Calculated properties

Formula & Symmetry & System & Functional & Remark & Result & measured \\
\hline
BaSrZrSnO$_{6}$ & P4/mmm & (2,2) superlattice & PBEsol & - & crystallographic density D$_{x}$ 6.272 g/cm³; mean NN distance 2.222 Å; cell length a 4.134 Å; c-axis length 16.45 Å; mean Sn–neighbor distance (6 nearest neighbors) 2.056 Å; mean Zr–neighbor distance (6 nearest neighbors) 2.071 Å & - \\
NbC & P-6m2 & - & r2SCAN & - & crystallographic density D$_{x}$ 7.511 g/cm³; mean NN distance 2.273 Å; cell length a 3.057 Å; c-axis length 2.866 Å; mean C–neighbor distance (6 nearest neighbors) 2.273 Å & NbC (B1 (rock salt), Fm-3m): density = 7.78 g/cm³ \\
h-ScN & P63/mmc & - & LDA (VWN) & doubtful: the gap is so narrow that the bands may be inverted & electron effective mass 0.33 m_0 & - \\
Ag$_{2}$MnCoO$_{4}$ & P$\bar{3}$m1 & (1,1) superlattice & PBEsol & - & D(E) averaged from about 0.4 eV below to about 0.4 eV above E$_{F}$ 0.346 states/eV per atom; spin polarisation near the Fermi level -51.25 %; maximum local spin moment 1.961 μB & - \\